CuAu-I ordered In0.5Ga0.5As (P-4m2, no. 115), B interstitial, ordered alloy, lowest-energy configuration along the migration path; DFT (r2SCAN) (remark: not checked against measurements); relaxation volume in charge state +1 with the Fermi level at the valence band maximum 19.6 Å^3; relaxation volume ΔV_rel of the +1 charge state, Fermi energy at the conduction band edge 35.0 Å^3
Ta2Si (I4/mcm), Cl on Si's site; DFT (r2SCAN); relaxation volume in a 192-site supercell -0.3 Å^3; distance from the point-defect atom to the closest tantalum atom 2.62 Å; net atomic charge of the Cl defect atom from Bader analysis -1.21 e
rock-salt titanium mononitride, W-for-Ti substitution next to a Ti vacancy, most stable configuration on the diffusion path; DFT-PBEsol (remark: a rival form or path lies close; not checked against measurements); relaxation volume -2.2 Å^3
fluorite-type CoSi2 (Fm-3m), In on Co's site next to a vacancy of Co, in the lowest form on its migration path; DFT (r2SCAN) (remark: not checked against measurements); relaxation volume 12.5 Å^3
tetragonal titanium aluminide (P4/mmm, no. 123), one F atom captured by the Al monovacancy, F coordinated by 4 Ti; DFT (r2SCAN) (remark: run without spin, though r2SCAN would give the crystal moments; rough, from a coarse k-mesh); relaxation volume -0.4 Å^3
low quartz (silicon dioxide), Si interstitial, global-minimum configuration found for each charge state; DD-r2SCAN (remark: a doubtful state; depends on the cell's size; not checked against measurements); relaxation volume in charge state +4 with the Fermi level at the valence band maximum 2.2 Å^3; relaxation volume ΔV_rel of the +4 charge state, Fermi energy at the conduction band edge 84.9 Å^3; formation energy shift per percent of tensile biaxial (001) strain, q = +4, at E_F = E_V -7 meV/%; strain derivative of the defect formation energy for uniaxial stress along [100] (tensile strain positive), charge state +4, E_F at the VBM, minimum over defect orientations -25 meV/%; max. dE_f/dε over orientations (uniaxial stress ∥ [100], tensile ε > 0, q = +4, E_F = E_VBM) 36 meV/%
baddeleyite (zirconium oxide), O vacancy, global-minimum configuration found for each charge state; DD-r2SCAN (remark: not checked against measurements); relaxation volume in charge state 0 -1.1 Å^3; slope of the defect formation energy versus biaxial strain in the (001) plane (tensile positive) for charge state 0 -11 meV/%; dE_f/dε (uniaxial stress ∥ [100], tensile ε > 0, q = 0) 0 meV/%
3C-SiC (F-43m), P on Si's site next to interstitial H, in its lowest form at each charge; DFT (r2SCAN) (remark: the pair may not be bound; not checked against measurements); relaxation volume in charge state +2 with the Fermi level at the valence band maximum 0.3 Å^3; relaxation volume ΔV_rel of the +2 charge state, Fermi energy at the conduction band edge -0.6 Å^3; lowest (most negative or least positive) strain derivative of the formation energy among defect orientations, (001) biaxial tension, charge state +2, Fermi level at the valence band maximum -16 meV/%; largest (most positive) strain derivative of the formation energy among defect orientations, (001) biaxial tension, charge state +2, Fermi level at the valence band maximum 16 meV/%; strain derivative of the defect formation energy for uniaxial stress along [110] (tensile strain positive), charge state +2, E_F at the VBM, minimum over defect orientations -30 meV/%; max. dE_f/dε over orientations (uniaxial stress ∥ [110], tensile ε > 0, q = +2, E_F = E_VBM) 22 meV/%
trigonal Al3Cu2 (P-3m1, no. 164), O interstitial; DFT (r2SCAN); relaxation volume in a 180-site supercell 9.4 Å^3; distance from the point-defect atom to the closest aluminum atom 1.82 Å
cubic diamond (carbon), Ge interstitial, most stable configuration on the diffusion path; DFT (r2SCAN) (remark: this method missed its lab check); relaxation volume in charge state 0 21.6 Å^3
2H-aluminum nitride, H interstitial next to a N interstitial, global-minimum configuration found for each charge state; hybrid DFT (HSE06) (remark: not checked against measurements); relaxation volume in charge state -2 with the Fermi level at the valence band maximum 13.1 Å^3; relaxation volume ΔV_rel of the -2 charge state, Fermi energy at the conduction band edge -0.9 Å^3; formation energy shift per percent of tensile biaxial (001) strain, q = -2, at E_F = E_V -474 meV/%; strain derivative of the defect formation energy for uniaxial stress along [100] (tensile strain positive), charge state -2, E_F at the VBM, minimum over defect orientations -169 meV/%; max. dE_f/dε over orientations (uniaxial stress ∥ [100], tensile ε > 0, q = -2, E_F = E_VBM) -167 meV/%
cubic Y2O3 (Ia-3), Sn on Y's site, in its lowest form at each charge; hybrid DFT (HSE06) (remark: not checked against measurements); relaxation volume in charge state +1 with the Fermi level at the valence band maximum -8.1 Å^3; relaxation volume ΔV_rel of the +1 charge state, Fermi energy at the conduction band edge -3.4 Å^3; formation energy shift per percent of tensile biaxial (001) strain, q = +1, at E_F = E_V 77 meV/%; strain derivative of the defect formation energy for uniaxial stress along [110] (tensile strain positive), charge state +1, E_F at the VBM, minimum over defect orientations 21 meV/%; max. dE_f/dε over orientations (uniaxial stress ∥ [110], tensile ε > 0, q = +1, E_F = E_VBM) 41 meV/%
diamond-cubic germanium (Fd-3m, no. 227), F interstitial next to the O interstitial, global-minimum configuration found for each charge state; DFT (r2SCAN); relaxation volume in charge state -1 with the Fermi level at the valence band maximum 16.8 Å^3; relaxation volume ΔV_rel of the -1 charge state, Fermi energy at the conduction band edge 9.3 Å^3; lowest (most negative or least positive) strain derivative of the formation energy among defect orientations, (001) biaxial tension, charge state -1, Fermi level at the valence band maximum -105 meV/%; largest (most positive) strain derivative of the formation energy among defect orientations, (001) biaxial tension, charge state -1, Fermi level at the valence band maximum -94 meV/%; strain derivative of the defect formation energy for uniaxial stress along [110] (tensile strain positive), charge state -1, E_F at the VBM, minimum over defect orientations -89 meV/%; max. dE_f/dε over orientations (uniaxial stress ∥ [110], tensile ε > 0, q = -1, E_F = E_VBM) -4 meV/%
fcc iridium (Fm-3m, no. 225), single vacancy; RPBE (remark: the same calculation in PBEsol missed its lab check); relaxation volume -5.4 Å^3; formation energy sensitivity to equibiaxial tensile strain in the (111) plane, ∂E_form/∂ε 166 meV/%; strain derivative of the defect formation energy under uniaxial tension along [100] 49 meV/%
cubic AlOs (Pm-3m, no. 221), Al on the Os site; DFT (r2SCAN); relaxation volume in a 108-site supercell 2.7 Å^3; Q_Bader(Al), antisite 1.02 e
Al (Fm-3m), vanadium (V, which isn't a vacancy) on Al's site; RPBE (remark: the same calculation in PBEsol missed its lab check); relaxation volume -5.8 Å^3; formation energy sensitivity to equibiaxial tensile strain in the (111) plane, ∂E_form/∂ε 30 meV/%; strain derivative of the defect formation energy under uniaxial tension along [100] 8 meV/%
zinc-blende gallium(III) phosphide (F-43m, no. 216), Ga vacancy next to the H interstitial, global-minimum configuration found for each charge state; hybrid DFT (HSE06) (remark: not checked against measurements); relaxation volume in charge state -1 with the Fermi level at the valence band maximum -4.4 Å^3; relaxation volume ΔV_rel of the -1 charge state, Fermi energy at the conduction band edge -1.3 Å^3; lowest (most negative or least positive) strain derivative of the formation energy among defect orientations, (001) biaxial tension, charge state -1, Fermi level at the valence band maximum 4 meV/%; largest (most positive) strain derivative of the formation energy among defect orientations, (001) biaxial tension, charge state -1, Fermi level at the valence band maximum 40 meV/%; strain derivative of the defect formation energy for uniaxial stress along [110] (tensile strain positive), charge state -1, E_F at the VBM, minimum over defect orientations -15 meV/%; max. dE_f/dε over orientations (uniaxial stress ∥ [110], tensile ε > 0, q = -1, E_F = E_VBM) 32 meV/%
B1 magnesia, Ge-for-Mg substitution, global-minimum configuration found for each charge state; hybrid DFT (HSE06) (remark: not checked against measurements); relaxation volume in charge state +2 with the Fermi level at the valence band maximum 1.2 Å^3; relaxation volume ΔV_rel of the +2 charge state, Fermi energy at the conduction band edge 21.8 Å^3; formation energy shift per percent of tensile biaxial (001) strain, q = +2, at E_F = E_V -17 meV/%; strain derivative of the defect formation energy under uniaxial tension along [110], charge state +2, Fermi level at the VBM -8 meV/%
cubic tungsten (Im-3m, no. 229), F_i migration, at the top of the highest barrier on the 3D diffusion pathway, 5 W neighboring F; DFT (r2SCAN) (remark: rough, from a coarse k-mesh); relaxation volume 11.0 Å^3
rhombohedral perovskite lanthanum aluminum oxide, Mg-for-Al substitution, global-minimum configuration found for each charge state; DD-r2SCAN (remark: rough, as the host's stress is far from linear; not checked against measurements); relaxation volume in charge state -1 with the Fermi level at the valence band maximum 7.1 Å^3; relaxation volume ΔV_rel of the -1 charge state, Fermi energy at the conduction band edge 8.4 Å^3; formation energy shift per percent of tensile biaxial (001) strain, q = -1, at E_F = E_V -154 meV/%; strain derivative of the defect formation energy under uniaxial tension along [100], charge state -1, Fermi level at the VBM -36 meV/%
zinc-blende gallium(III) arsenide, Ga vacancy, global-minimum configuration found for each charge state; DFT (r2SCAN); relaxation volume in charge state -1 with the Fermi level at the valence band maximum -13.6 Å^3; relaxation volume ΔV_rel of the -1 charge state, Fermi energy at the conduction band edge -31.4 Å^3; lowest (most negative or least positive) strain derivative of the formation energy among defect orientations, (001) biaxial tension, charge state -1, Fermi level at the valence band maximum 43 meV/%; largest (most positive) strain derivative of the formation energy among defect orientations, (001) biaxial tension, charge state -1, Fermi level at the valence band maximum 84 meV/%; strain derivative of the defect formation energy for uniaxial stress along [110] (tensile strain positive), charge state -1, E_F at the VBM, minimum over defect orientations -8 meV/%; max. dE_f/dε over orientations (uniaxial stress ∥ [110], tensile ε > 0, q = -1, E_F = E_VBM) 50 meV/%
monoclinic gallia, Ge interstitial, most stable configuration on the diffusion path; DFT-PBEsol (remark: a rival form or path lies close; not checked against measurements); relaxation volume in charge state +2 with the Fermi level at the valence band maximum 19.2 Å^3; relaxation volume ΔV_rel of the +2 charge state, Fermi energy at the conduction band edge 33.8 Å^3
diamond cubic Si (Fd-3m), Zn on Si's site next to a vacancy of Si, in its lowest form at each charge; DD-r2SCAN; relaxation volume in charge state -1 with the Fermi level at the valence band maximum -23.9 Å^3; relaxation volume ΔV_rel of the -1 charge state, Fermi energy at the conduction band edge -21.2 Å^3; lowest (most negative or least positive) strain derivative of the formation energy among defect orientations, (001) biaxial tension, charge state -1, Fermi level at the valence band maximum 178 meV/%; largest (most positive) strain derivative of the formation energy among defect orientations, (001) biaxial tension, charge state -1, Fermi level at the valence band maximum 204 meV/%; strain derivative of the defect formation energy for uniaxial stress along [110] (tensile strain positive), charge state -1, E_F at the VBM, minimum over defect orientations 16 meV/%; max. dE_f/dε over orientations (uniaxial stress ∥ [110], tensile ε > 0, q = -1, E_F = E_VBM) 151 meV/%
orthorhombic titanium disilicide (Fddd, no. 70), one Cl atom captured by the Si monovacancy, Cl adjacent to 5 Ti and 9 Si; DFT (r2SCAN) (remark: rough, from a coarse k-mesh); relaxation volume 3.1 Å^3
alpha-aluminium oxide (R-3c, no. 167), Be-for-Al substitution, global-minimum configuration found for each charge state; DFT (r2SCAN) (remark: not checked against measurements); relaxation volume in charge state +1 with the Fermi level at the valence band maximum 1.2 Å^3; relaxation volume ΔV_rel of the +1 charge state, Fermi energy at the conduction band edge 9.1 Å^3
C11b molybdenum disilicide, Ti-for-Mo substitution; DFT-PBEsol (remark: not checked against measurements); relaxation volume 1.1 Å^3; formation energy sensitivity to equibiaxial tensile strain in the (001) plane, ∂E_form/∂ε 27 meV/%; strain derivative of the defect formation energy under uniaxial tension along [100] 10 meV/%
monoclinic IGZO (P2/m, no. 10), Al-for-Zn substitution next to a Zn vacancy, cation-ordered cell, minimum-energy defect configuration for every charge state; hybrid DFT (HSE06) (remark: not checked against measurements); relaxation volume in charge state -1 with the Fermi level at the valence band maximum -7.1 Å^3; relaxation volume ΔV_rel of the -1 charge state, Fermi energy at the conduction band edge -10.8 Å^3; formation energy shift per percent of tensile biaxial (001) strain, q = -1, at E_F = E_V -10 meV/%; strain derivative of the defect formation energy under uniaxial tension along [100], charge state -1, Fermi level at the VBM 5 meV/%
Mo3Si (Pm-3n), off-center H on Si's site; DFT (r2SCAN); relaxation volume in a 216-site supercell -2.9 Å^3; distance from the point-defect atom to the closest molybdenum atom 1.97 Å; distance of the H defect atom from the centre of its site 1.13 Å; net atomic charge of the H defect atom from Bader analysis -0.38 e
cubic AlMo3 (Pm-3n, no. 223), Cl interstitial, lowest-energy site, Cl coordinated by 3 Mo and 2 Al; DFT (r2SCAN) (remark: rough, from a coarse k-mesh); relaxation volume 20.5 Å^3
cubic LiAl3 (Pm-3m, no. 221), Li interstitial, interstitial void site, not a split interstitial, lowest-energy configuration found; DFT (r2SCAN); relaxation volume in a 108-site supercell 26.4 Å^3; Bader charge on the interstitial Li atom 0.74 e
TiAl3 (I4/mmm), O migration by the interstitial mechanism, at the highest saddle for diffusion within the (001) plane, O next to 3 Al and 1 Ti; DFT (r2SCAN) (remark: rough, from a coarse k-mesh); relaxation volume 8.2 Å^3
hexagonal ruthenium metal (P6_3/mmc, no. 194), Mg on a lattice site; DFT (r2SCAN); relaxation volume in a 216-site supercell 2.6 Å^3; distance from the point-defect atom to the closest ruthenium atom 2.69 Å; net atomic charge of the Mg defect atom from Bader analysis 1.60 e